r²SCAN+rVV10 gives Lu-doped zinc-blende Al0.67Sc0.33N (2.08% of cations replaced) (fully relaxed Al31Sc16LuN48 supercell, one special quasi-random structure) a mean Bader charge of Al of 2.48 e, a mean Bader charge of Sc of 1.86 e, a mean Bader charge of Lu of 1.89 e and a mean Bader charge of N of -2.26 e.
transition-state theory on ωB97M-V//r²SCAN+rVV10 with a CCSD(T) cluster correction predicts that the etch step (*O)2SiF2 + HF(g) → (*O)SiF3 + *OH (HF breaking the Si-O back bond, with a neighbouring group of the surface as the proton's relay; once the site has reacted with 1 HF) on amorphous SiO2 slab with an areal density of 4.1 OH per nm² (initial bond lengths at one Si site: Si–F 1.57 and 1.58 Å, Si–O 1.59 and 1.61 Å, cell area 1.45 nm²) (remark: r2SCAN+rVV10 missed its lab check on barriers; a lower path may exist; one patch of a glass that a learned potential made; one site of one small amorphous model; the surface is metastable, as it has a lower form) has a log10 of the rate of crossing the barrier in s⁻¹ (from the gas at 1 Torr, per free site, 25 °C) of -24.6, a log10 of the rate of crossing the barrier in s⁻¹ (from the gas at 1 Torr, per free site, 250 °C) of -12.8, a log10 of the rate of crossing the barrier in s⁻¹ (from the gas at 1 Torr, per free site, 600 °C) of -6.5, a log10 of the rate constant of crossing the barrier in s⁻¹ (from the adsorbed state, 25 °C) of -23.6, a log10 of the rate constant of crossing the barrier in s⁻¹ (from the adsorbed state, 250 °C) of -8.0 and a log10 of the rate constant of crossing the barrier in s⁻¹ (from the adsorbed state, 600 °C) of 0.3.
CCSD(T)//ωB97X-D3(BJ) predicts that cleavage of the CoBr–O bond in gas-phase CoOBr (remark: not checked against measurements) has a bond dissociation energy at 0 K of 4.43 eV.
harmonic transition-state theory on optB88-vdW//rev-vdW-DF2 predicts that I transfer to the surface, SiIOC(CH3)(CHC(CH3)(O))* → SiOC(CH3)(CHC(CH3)(O))* + I*, on Co/Si-terminated CoSi(100) (remark: the same calculation in rev-vdW-DF2 missed its lab check on barriers) has a log10 of the backward rate constant in s⁻¹ (300 °C, per site at unit coverages) of 8.7.
transition-state theory on RPBE with r²SCAN+rVV10's prefactor gives a single Cu adatom on one layer of pseudomorphic Zn on Cu(100) (remark: not checked against measurements; the added element's arrangement is assumed) a rate per path of hopping in the easiest direction (25 °C) of 890000 s⁻¹, a rate per path of hopping in the easiest direction (100 °C) of 1.9e+07 s⁻¹, a rate per path of hopping in the easiest direction (250 °C) of 6e+08 s⁻¹ and a rate per path of hopping in the easiest direction (400 °C) of 4.1e+09 s⁻¹.
HSE06-D3(BJ)//r²SCAN+rVV10 with a ωB97M-V cluster correction gives the reaction Ge2H6(g) → Ge2H5* + H* (dissociative adsorption) at the two atoms of one dimer (bare Si and bare Si) on 2×1-reconstructed Si(001), otherwise H-terminated (lateral cell area of 2.36 nm²) (remark: r2SCAN+rVV10 missed its lab check on barriers) an activation barrier (from the adsorbed state) of 0.35 eV, a transition-state energy (relative to the separated reactants) of -0.25 eV, a reverse barrier of 2.55 eV and an overall barrier (largest rise from any state to a later one) of 0.35 eV.
rev-vdW-DF2 gives Rh(acac)3 adsorbed on Rh(111) precovered with 7.6 H per nm² (1.57 nm² cell, acac: acetylacetonate) a net Bader charge on the adsorbate of -0.66 e, a work function change on adsorption of -1.51 eV and a highest harmonic wavenumber of the adsorbate of 3111 cm-1.
RPBE ΔSCF on r²SCAN+rVV10 geometries gives a C atom (bonded to 3 H and S) of intact adsorbed MeSH on Ru(0001), with a quarter layer of O in hcp hollows (2×2) (coverage 0.99 per nm²) (remark: its lab check passed, but had no case like this) a core-level C 1s binding energy (from the Fermi level, calibrated to one measured line) of 284.84 eV.
PBEsol (partly with r²SCAN force constants) + T-matrix and Boltzmann transport gives a Ta_i center in cubic BAs in F-43m, no. 216 (q = +1, defect density 1×10²⁰ cm⁻³, without phonon-carrier scattering) (remark: the same calculation in r2SCAN missed its lab check on dopants that give free carriers; from a small supercell, whose images affect the defect strongly) a lattice thermal conductivity at 200 K of 86.3 W/(m K), a lattice thermal conductivity at 400 K of 58.1 W/(m K) and a lattice thermal conductivity at 600 K of 47.6 W/(m K).
rev-vdW-DF2 predicts that B2H6 adsorbed on Mo(110), with half a layer of O in threefold hollows (2×1) (coverage 0.89 per nm², reacted: split into B2H5 (on Mo and O) and H (on Mo), 2 B-H bonds opened) (remark: not checked against measurements; other products may be lower) has a reactive adsorption energy from the gas (negative if exothermic) of -1.16 eV.
LDA gives polar orthorhombic (Pca21) Hf0.5Zr0.5O2 with Gd on 12.5% of the cation sites and compensating vacancies on 3.12% of the O sites ((111) film at 0% biaxial strain, one quasi-random Hf14Zr14Gd4O62 cell) (remark: not checked against measurements) a mean static permittivity (at fixed strain) of 24.7, a static permittivity normal to the film (at fixed strain) of 25.2, a mean optical permittivity of 5.17, a static permittivity along the long axis a (at fixed strain) of 21.1, a static permittivity along b (at fixed strain) of 25.2 and a static permittivity along the polar axis c (at fixed strain) of 27.9.
rev-vdW-DF2 predicts that the reaction Rh(C2H4)2(Cp)* → Rh(C2H4)2* + (Cp)* on Si-terminated MnP-type RhSi(011) (axes b < a < c) (remark: DFT didn't follow the whole path; the saddle is mainly another motion than the bond's breaking) has a Rh-C distance in the transition state (breaking bond) of 2.14 Å, a magnitude of the transition state's imaginary frequency (rigid slab) of 23 cm-1, a net Bader charge on the adsorbate in the transition state of 0.00 e and a zero-point correction to the forward barrier of -0.07 eV.
HSE06 on r²SCAN+rVV10 geometries predicts that a vertical stack of monolayer MoS2 (top) and polar monolayer CuGaP2Se6 (bottom) (cells: 2×2 on 1×1, strained to fit: polar layer, polar-layer dipole: away from MoS2, contact side: Cu-free) (remark: not checked against measurements) has a valence band maximum relative to the vacuum above (at Γ in the supercell's folded zone) of -6.360 eV, a share of the valence band maximum on layer 1 from the bottom of 5 %, a share of the valence band maximum on layer 2 from the bottom of 95 %, a conduction band minimum relative to the vacuum above (at Γ in the supercell's folded zone) of -4.527 eV, a share of the conduction band minimum on layer 1 from the bottom of 98 % and a share of the conduction band minimum on layer 2 from the bottom of 2 %.
HSE06 (partly with r²SCAN force constants) + T-matrix and Boltzmann transport gives Al on In's site in zinc-blende InP in F-43m (neutral, 1e20 defects/cm³) (remark: the same calculation in r2SCAN missed its lab check) a lattice thermal conductivity at 300 K (free paths limited by boundaries to 20 nm) of 4.08 W/(m K), a lattice thermal conductivity at 300 K (free paths limited by boundaries to 100 nm) of 9.60 W/(m K) and a lattice thermal conductivity at 300 K (free paths limited by boundaries to 1000 nm) of 21.7 W/(m K).
r²SCAN+rVV10 predicts that H-covered AlN(10-10) at a coverage of 2.2 H atoms/nm², starting from the clean surface (A = 0.93 nm² per surface cell) has a number of broken back bonds in the cell of 0.0.
r²SCAN on HSE06 geometries gives the Fe_Ga–V_Ga center in wurtzite GaN in P6_3mc, no. 186 (charge -2, spin 3, about C1 symmetry, nucleus: Fe with 4 N at 1.84 to 2.00 Å, part of the defect and with the most spin) a net spin on the atom (in its Voronoi cell) of 3.936 electrons.